DFT results

α-cristobalite SiO2(101) with 4.9 single silanols per nm², reaction O-InEt2* + O3 → O-InEt(OOOEt)* (oxidant's insertion; following O-H* + InEt3 → O-InEt2* + C2H6; the grafted In is bonded to one O and one OH of the surface), 1.63 nm² cell by transition-state theory on RPBE//r2SCAN+rVV10 (remark: not checked against measurements; an electron probably moves on adsorption; its electronic state is in doubt; one determinant describes ozone poorly; the surface has already gained unpaired spins) -> log₁₀ of the first-order rate constant for reaction from the adsorbed state, in s⁻¹, at 100 °C 10.4, log₁₀ of the first-order rate constant for reaction from the adsorbed state, in s⁻¹, at 200 °C 10.8, log₁₀ of the first-order rate constant for reaction from the adsorbed state, in s⁻¹, at 300 °C 11.0, log₁₀ of the first-order rate constant for reaction from the adsorbed state, in s⁻¹, at 400 °C 11.2